Calculated properties

CH3N(CH3)CCH on the Al/Ni-terminated (110) surface of NiAl by rev-vdW-DF2 (remark: this method missed its lab check) => ΔE_ads (negative for stable adsorption) -2.44 eV, formation energy relative to CH4(g), NH3(g) and H2(g) 4.32 eV
Ru(EtCp)2 adsorbed on amorphous Al2O3 with 7.2 OH per nm², coverage 0.45 per nm², intact by ωB97M-V//r2SCAN+rVV10 (remark: not checked against measurements; one small patch, and a learned potential made the glass; the surface is metastable, as it has a lower form) => binding energy to the surface (negative if bound) -1.18 eV
AlEt3 adsorbed on Si0.5Ge0.5(100)-(2×1), with one H on each dimer atom, coverage 0.82 per nm², intact by HSE06-D3//r2SCAN+rVV10 (remark: not checked against measurements; one random arrangement of the alloy; counts from the monomer, though the vapour can be largely dimers; at best metastable, as a reacted form is lower in r2SCAN+rVV10) => binding energy to the surface (negative if bound) -0.89 eV
CH3I adsorbed on Si-terminated hexagonal MoSi2(10-11) by rev-vdW-DF2 (remark: this method missed its lab check) => ΔE_ads (negative for stable adsorption) -0.51 eV, formation energy relative to CH4(g), HI(g) and H2(g) 0.15 eV
HN(CH3)2/RhSi(011) (MnP-type, Si-terminated, axes b < a < c) by rev-vdW-DF2 (remark: this method missed its lab check) => ΔE_ads (negative for stable adsorption) -1.60 eV, formation energy relative to CH4(g), NH3(g) and H2(g) 0.29 eV
pyrrole adsorbed on bare anatase TiO2(101), coverage 0.86 per nm², intact by rev-vdW-DF2//r2SCAN+rVV10 => binding energy to the surface (negative if bound) -0.72 eV
OH adsorbed on GaN(0001), with OH on three in four of the top Ga atoms and H2O on the rest, coverage 0.95 per nm², intact by HSE06-D3//r2SCAN+rVV10 (remark: not checked against measurements; a self-trapped state could be lower; the gap nearly closes, so it's sensitive to the cell and method; the slab has an unscreened polarization field; the surface is metastable, as it has a lower form; at best metastable, as a reacted form is lower in r2SCAN+rVV10; a bond of the surface opens) => binding energy to the surface (negative if bound) 0.10 eV
F adatom on Mo(110) precovered with 10.7 F atoms per nm², surface cell area 1.12 nm² by r2SCAN+rVV10//rev-vdW-DF2 (remark: the same calculation in rev-vdW-DF2 missed its lab check on clean surfaces; the layer rearranges into a higher form than its reference, and a lower one may exist; the layer has a lower arrangement that the search missed) => ΔE_ads (negative for stable adsorption) -4.95 eV, shift in adsorption energy vs. the clean surface (positive if weaker) 0.20 eV
SiHMe3 adsorbed on amorphous InGaZnO4 with 6.9 OH per nm², non-dissociative adsorption, θ = 0.86 nm⁻² by RPBE-D3//r2SCAN+rVV10 (remark: not checked against measurements; one small patch, and a learned potential made the glass; the surface is metastable, as it has a lower form) => binding energy to the surface (negative if bound) -0.69 eV
ZnEt2 adsorbed on fluorinated monoclinic HfO2(-111), with 18.3 F per nm², non-dissociative adsorption, θ = 0.76 nm⁻² by RPA+rSE@PBEsol//r2SCAN+rVV10 (remark: not checked against measurements; the surface is metastable, as it has a lower form; a bond of the surface opens) => binding energy to the surface (negative if bound) -0.64 eV
Ti(NMe2)4 adsorbed on bare Si(100), with buckled dimers (p(2×2)), coverage 0.85 per nm², intact by RPBE-D3//r2SCAN+rVV10 (remark: the same calculation in r2SCAN+rVV10 missed its lab check; partly dissociated, with a bond stretched by over 18%) => binding energy to the surface (negative if bound) -2.89 eV
Co(CO)4 on the Al/Co-terminated (110) surface of CoAl by rev-vdW-DF2 (remark: this method missed its lab check; some starts fell apart, so it may be short-lived) => ΔE_ads (negative for stable adsorption) -3.90 eV, formation energy relative to Co(s), CH4(g), H2O(g) and H2(g) 4.74 eV
surface-bound CH3CHCH2 on aluminum-terminated θ-CuAl2(001) by RPBE//rev-vdW-DF2 (remark: the same calculation in rev-vdW-DF2 missed its lab check) => ΔE_ads (negative for stable adsorption) -0.45 eV, ΔE_form (ref. CH4(g) and H2(g)) 2.59 eV
CF2 on hydroxylated β-Ga2O3(010) with 5.8 μ1-OH and 5.8 bridging OH per nm², non-dissociative adsorption, θ = 0.73 nm⁻² by rev-vdW-DF2//r2SCAN+rVV10 (remark: not checked against measurements; at best metastable, as a reacted form is lower in r2SCAN+rVV10; a bond of the surface opens) => binding energy to the surface (negative if bound) -1.64 eV
HCl adsorbed on Al-terminated Al3Ta(110) by optB88-vdW//rev-vdW-DF2 (remark: the same calculation in rev-vdW-DF2 missed its lab check) => ΔE_ads (negative for stable adsorption) -0.30 eV
HI on the Al/Sc-terminated (111) surface of Al3Sc by rev-vdW-DF2 (remark: this method missed its lab check) => ΔE_ads (negative for stable adsorption) -0.53 eV
2,2,6,6-tetramethyl-3,5-heptanedione (enol) adsorbed on amorphous SiO2 with 4.1 Si-CH3 per nm², coverage 0.34 per nm², intact by HSE06-D3//r2SCAN+rVV10 (remark: not checked against measurements; one small patch, and a learned potential made the glass; at best metastable, as a reacted form is lower in r2SCAN+rVV10) => binding energy to the surface (negative if bound) -0.79 eV
HfBr4 adsorbed on β-Si3N4(0001) with 6.0 NH2 and 6.0 NH per nm², coverage 0.67 per nm², intact by RPBE-D3//r2SCAN+rVV10 (remark: not checked against measurements) => binding energy to the surface (negative if bound) -1.21 eV
NH3 adsorbed on bare ZrN(100), coverage 0.73 per nm², intact by RPBE (remark: the same calculation in r2SCAN+rVV10 missed its lab check; the program warned about an electronic state) => binding energy to the surface (negative if bound) -0.51 eV
SiH2(NMe2)2 adsorbed on bare Rh(111), non-dissociative adsorption, θ = 1.01 nm⁻² by vdW-DF2 (remark: the same calculation in r2SCAN+rVV10 missed its lab check; at best metastable, as a reacted form is lower in r2SCAN+rVV10) => binding energy to the surface (negative if bound) -0.79 eV
Cr(CO)6 adsorbed on bare cubic TaN(100), distorted, coverage 0.65 per nm², intact by r2SCAN+rVV10 (remark: this method missed its lab check; the thin slab distorts; the surface is metastable, as it has a lower form; at best metastable, as a reacted form is lower in r2SCAN+rVV10) => binding energy to the surface (negative if bound) -2.91 eV
C2H6 adsorbed on 4H-SiC(0001), with one H on each top Si atom, coverage 1.02 per nm², intact by HSE06-D3//r2SCAN+rVV10 (remark: not checked against measurements) => binding energy to the surface (negative if bound) -0.20 eV
Zr(NMe2)4 adsorbed on bare Ta(110), non-dissociative adsorption, θ = 0.81 nm⁻² by rev-vdW-DF2 (remark: the same calculation in r2SCAN+rVV10 missed its lab check) => binding energy to the surface (negative if bound) -3.04 eV
Al(C2H5)2(EtCp) adsorbed on Al/Ir-terminated IrAl(110) by RPBE//rev-vdW-DF2 (remark: the same calculation in rev-vdW-DF2 missed its lab check) => ΔE_ads (negative for stable adsorption) -0.95 eV, formation energy referenced to solid Al and gas-phase CH4 and H2 10.29 eV